Computed values

[PBEsol] BeHgZn2Te4 in Pmm2, Br substituting for Te (next to 2 Be and 2 Hg), 1 in 16: substitution energy E_sub = 0.48 eV
[PBEsol] rhombohedral AlBNSb in R3m, neutral v_{Sb} defect, 28 atoms per supercell: mean outward displacement of first-shell atoms from the defect site = -0.564 angstrom, maximum host-atom displacement Δr_max = 1.220 angstrom
[PET-OMat-S (machine-learned potential)] orthorhombic TiZr2C3 in Immm, (001) face, d_slab = 14.6 Å: γ_surf = 2.84 J/m²
[r2SCAN] Mg3ZnS3O in Amm2, neutral Mg vacancy (next to 2 O), 32-atom cell, from the pure elements: defect formation energy = 5.79 eV
[MACE-MPA-0 (machine-learned potential)] monoclinic Mo4W3 in C2/m: softest optical mode frequency at q = 0 (negative if unstable) = 96.02 cm⁻¹
[EAM (force field)] θ-CuAl2, (100) face, d_slab = 12.0 Å: γ_surf = 1.31 J/m²
[PBE] trigonal W3ZrHf2N6 in P3: electronic DOS in a window of about ±0.4 eV centered on the Fermi energy = 0.162 states/eV per atom, ΔH_mix relative to HfWN2 (P-6) and ZrWN2 (P-6) = 1.592 meV atom⁻¹
[PBEsol] SnGe4Te5 in Cm, (010) surface, 8.4 Å film: ionisation energy = 4.56 eV
[PBEsol] CdIn2 in C2/m, (001) surface, 22.8 Å film: mean nearest-neighbour distance = 3.150 angstrom, slab thickness between the outermost nuclei = 20.32 angstrom, minimum atomic pair distance r_min = 3.141 angstrom
[LDA] Ta in Im-3m, (110) surface, 4.6 Å film (remark: doubtful: it includes the strain energy of another functional's geometry): γ_surf = 2.78 J/m² [experiment: Ta (bcc, Im-3m): mean surface energy 2.9 J/m² (value for 0 K)]
[r2SCAN+rVV10] orthorhombic PdPtFe2 in Cmmm: electronic DOS in a window of about ±0.4 eV centered on the Fermi energy = 0.584 states/eV per atom, DOS spin polarization near E_F = -52.85 %, maximum local spin moment = 3.173 μB
[HSE06@PBE] tetragonal AlGaP2 in P-4m2, (100) face, d_slab = 17.5 Å: CBM depth below vacuum = 4.07 eV